Simulation summary

At the r2SCAN+rVV10 level, rhombohedral LiSc(SO4)2 [R3, No. 146] (remark: without LO-TO splitting) shows a highest phonon wavenumber at q = 0 (without LO–TO splitting) of 1350 cm⁻¹. At the DFT (r2SCAN) level, rhombohedral BaTiF6 [R-3m, No. 166] (remark: without LO-TO splitting) shows a highest phonon wavenumber at q = 0 (without LO–TO splitting) of 618 cm⁻¹. At the r2SCAN+rVV10 level, rhombohedral TlYTe2 [R-3m, No. 166] (remark: without LO-TO splitting) shows a highest phonon wavenumber at q = 0 (without LO–TO splitting) of 178 cm⁻¹. According to DFT (r2SCAN), K3NaF4 [Fmm2] (remark: without LO-TO splitting) has a highest phonon wavenumber at q = 0 (without LO–TO splitting) of 262 cm⁻¹.